First-principles data

Formula; Symmetry; System; Theory; Remark; Binding energy (positive for attraction) [eV]
copper; Fm-3m; pair of substitutional Co and S atoms on the Cu sublattice, 108-site supercell, pair separation 2.36 Å, lattice-site separation 2.53 Å, 4 common host neighbors; PBEsol on rescaled r2SCAN geometries; the same calculation in r2SCAN missed its lab check on indium's pairs in Cu and Ag; 0.190